{"formula": "glassy SiC (atomic ratio Si:C = 42:58, 2.236 g/cm3)", "xc": "r2SCAN with HSE06's shift", "remark": "a learned potential made the glass; this method failed a lab check: refractive index", "refractive index at 633 nm": 2.727}
{"formula": "amorphous Sn67Ga25Hf8 oxide", "xc": "r2SCAN with HSE06's shift", "remark": "a learned potential made the glass", "refractive index at 633 nm": 2.041}
{"formula": "glassy In-Ga-Sn-O (cation ratio In:Ga:Sn = 43:40:17)", "xc": "r2SCAN with HSE06's shift", "remark": "a learned potential made the glass", "refractive index at 633 nm": 2.035}
{"formula": "glassy indium gallium aluminum oxide (Ga/(In+Ga+Al) = 0.17, Al/(In+Ga+Al) = 0.16)", "xc": "r2SCAN with HSE06's shift", "remark": "a learned potential made the glass", "refractive index at 633 nm": 2.013}
{"formula": "glassy SiBN (atomic ratio Si:B:N = 77:5:18, 2.387 g/cm3)", "xc": "r2SCAN with HSE06's shift", "remark": "a learned potential made the glass; this method failed a lab check: refractive index", "refractive index at 633 nm": 3.839}
{"formula": "glassy Si3N2 (2.550 g/cm3)", "xc": "r2SCAN with HSE06's shift", "remark": "a learned potential made the glass; this method failed a lab check: refractive index", "refractive index at 633 nm": 3.040}
{"formula": "glassy SiC9 (3.299 g/cm3)", "xc": "r2SCAN with HSE06's shift", "remark": "a learned potential made the glass; this method failed a lab check: refractive index", "refractive index at 633 nm": 2.884}
{"formula": "glassy Sn-In-Zn-O (cation ratio Sn:In:Zn = 68:16:16)", "xc": "r2SCAN with HSE06's shift", "remark": "a learned potential made the glass", "refractive index at 633 nm": 2.091}